First-principles data

Crystal  Space group  Case  Theory  Remark  Result
CoAgCu  Imm2  -  r²SCAN  doubtful: the average over energy may be far from the value at the Fermi level itself, and can even change the other way  DOS within ~0.2 eV of E_F 0.657 states/eV per atom
NbMoSe4  -  sheet  GGA-PBEsol  -  DOS within ~0.2 eV of E_F 0.665 states/eV per atom
Nb2MoReSeS7  -  nanosheet  GGA-PBEsol  -  DOS within ~0.2 eV of E_F 0.330 states/eV per atom
D019 Ti3In  -  -  r²SCAN  doubtful  DOS within ~0.2 eV of E_F 0.744 states/eV per atom
Pb2TiTaO6  P4/mmm, no. 123  +0.8% axial strain in the [110] direction  GGA-PBE  -  DOS within ~0.2 eV of E_F 0.313 states/eV per atom; spin polarization ratio near the Fermi energy 23.92 %; ΔE vs. the undeformed cell 0.328 meV per atom; axial stress under uniaxial loading (tensile positive) 1.138 GPa
FePdCo2  P4/mmm, no. 123  -  LDA  -  DOS within ~0.2 eV of E_F 0.939 states/eV per atom; spin polarization ratio near the Fermi energy -63.72 %; highest spin magnetic moment among all atomic sites 2.657 Bohr magnetons
Ba (barium)  Fm-3m, no. 225  -  WC  -  DOS within ~0.2 eV of E_F 1.637 states/eV per atom; Fermi-surface average of v_F 3.168 10⁵ m/s
ZrReS2Se2  P-6m2, no. 187  -  LDA  -  DOS within ~0.2 eV of E_F 0.508 states/eV per atom
Co2NiSi6  I4/mmm, no. 139  -  LAK  -  DOS within ~0.2 eV of E_F 0.232 states/eV per atom
Ga2ScBN4  P-6m2, no. 187  -  rev-vdW-DF2  -  DOS within ~0.2 eV of E_F 0.202 states/eV per atom
CoNiGeSi  P21/m, no. 11  ε_biax = -4.5% in the (001) plane, all other strains zero  GGA-PBEsol  -  DOS within ~0.2 eV of E_F 0.333 states/eV per atom; ΔE vs. the undeformed cell 75.62 meV per atom; average in-plane stress (tensile positive) -24.49 GPa
SnS2  -  sheet, on the lattice of WS2  WC  -  DOS within ~0.2 eV of E_F 0.545 states/eV per atom
ZrMoN2  P-3m1, no. 164  -1% axial strain in the [0001] direction  GGA-PBEsol  -  DOS within ~0.2 eV of E_F 0.326 states/eV per atom; ΔE vs. the undeformed cell 2.213 meV per atom; axial stress under uniaxial loading (tensile positive) -6.168 GPa
MgAgAs-type ErNiSb  -  -  GGA-PBEsol  -  DOS within ~0.2 eV of E_F 2.631 states/eV per atom; Fermi-surface average of v_F 0.527 10⁵ m/s; spin polarization ratio near the Fermi energy -92.42 %; highest spin magnetic moment among all atomic sites 2.629 Bohr magnetons
B2 AlPd  Pm-3m, no. 221  +1.6% axial strain along [110] at fixed cross-section  r²SCAN  -  DOS within ~0.2 eV of E_F 0.300 states/eV per atom
Ta4Ti2N3  C2/m, no. 12  -  LDA (VWN)  -  DOS within ~0.2 eV of E_F 0.319 states/eV per atom
NiSi2  Fm-3m  -  GGA-PBEsol  -  DOS within ~0.2 eV of E_F 0.298 states/eV per atom; Fermi-surface average of v_F 6.584 10⁵ m/s
HfZrN2  P4/mmm, no. 123  +2% axial strain in the [100] direction  LAK  -  DOS within ~0.2 eV of E_F 0.312 states/eV per atom; Fermi-surface average of v_F 10.04 10⁵ m/s; ΔE vs. the undeformed cell 4.935 meV per atom; axial stress under uniaxial loading (tensile positive) 6.566 GPa
CoNi3SiGe3  Pm, no. 6  shear strain of +6.75% between the [100] and [010] directions  GGA-PBEsol  -  DOS within ~0.2 eV of E_F 0.302 states/eV per atom; ΔE vs. the undeformed cell 23.59 meV per atom; τ_shear 8.784 GPa
LaI2  -  sheet, +0.8% biaxial strain in its plane  PW91  -  DOS within ~0.2 eV of E_F 0.431 states/eV per atom; ΔE vs. the undeformed cell 1.618 meV per atom; mean normal membrane stress (tension positive) 0.468 N/m
CaTl2Si2  P4mm  -  GGA-PBEsol  doubtful: the k-mesh, or the interpolation on it, may be too coarse  DOS within ~0.2 eV of E_F 0.230 states/eV per atom
NbMoPt6  P-6m2, no. 187  -  WC  -  DOS within ~0.2 eV of E_F 0.581 states/eV per atom
NbMoN2  P-3m1, no. 164  (11-20) plane strained biaxially by +2%  LDA  -  DOS within ~0.2 eV of E_F 0.419 states/eV per atom
La2RuAlO6  P4/mmm, no. 123  -  RPBE  -  DOS within ~0.2 eV of E_F 0.279 states/eV per atom